First-principles data

When orthorhombic Pt2Pd4GeSi2 (Amm2) is calculated with DFT (PBE), the near-Fermi-level density of states (DOS, window half-width ≈ 0.2 eV) is 0.216 states/eV per atom, the isotropic shear modulus μ (Hill approximation) is 42.51 GPa, the polycrystalline Young's modulus (Hill) is 117.1 GPa, the ν (Hill average) is 0.378, the aggregate compressional wave velocity VP is 4.319 km/s and the polycrystalline transverse sound velocity is 1.915 km/s. We ran r2SCAN meta-GGA on a (11-20)-oriented surface of rhombohedral InGaMgO4 (R3m) (film 5.0 angstroms in thickness) and found that its ionization potential (IP) is 6.0 eV. When orthorhombic Ga2Al2SbAs3 (Fmm2) is calculated with DFT (PBE) (remark: doubtful), the average electron effective mass is 0.13 m_0. Measurements on BN (hexagonal, P63/mmc) find a band gap of 6.4 eV (approximate). When w-BN (P6_3mc) is calculated with GLLB-SC, the calculated maximum gap around the Fermi energy is 7.755 eV and the calculated ε(lowest unoccupied) − ε(highest occupied) is 7.755 eV. When monoclinic Hf2S3Se (Cm) is calculated with PBE0@PBE, the calculated band-gap energy is 2.4 eV. We ran DFT (PBE) on a (010)-oriented surface of monoclinic LaYO3 (P2_1/m) (film 7.6 angstroms in thickness) and found that its ionization potential (IP) is 4.3 eV. We ran DFT (PBEsol) on gallium substituting for silicon in orthorhombic Zr2SiGe (Pmn2_1) (x_Ga = 12.5%) and found that its lattice parameter a is 3.820 Å, its cell length b is 7.016 Å, its length of lattice vector c is 5.334 Å, its mean dopant–neighbour distance over the 9 closest atoms is 2.762 Å and its volume change per atom is 0.436 %. We ran SevenNet-l3i5 (machine-learned potential) on tetragonal HfZr2CN2 (I4mm) and found that its mean atomic volume is 12 Å³/atom. When CaF2-type NiSi2 is calculated with DFT-LDA, the near-Fermi-level density of states (DOS, window half-width ≈ 0.4 eV) is 0.288 states/eV per atom. When NiAs-type SnCu (P63/mmc) is calculated with PBE+D3(BJ), the near-Fermi-level density of states (DOS, window half-width ≈ 0.4 eV) is 0.308 states/eV per atom. When a neutral oxygen self-interstitial in monoclinic SiO2 (C2) (O-rich limit, 24-atom supercell) is calculated with DFT (PBE) (remark: doubtful: it includes the strain energy of another functional's geometry), the formation energy is 1.7 eV. When thallium substituting for tin in orthorhombic SnGe7 (Amm2) (sublattice concentration 1/4) is calculated with r2SCAN meta-GGA, the near-Fermi-level density of states (DOS, window half-width ≈ 0.4 eV) is 0.109 states/eV per atom.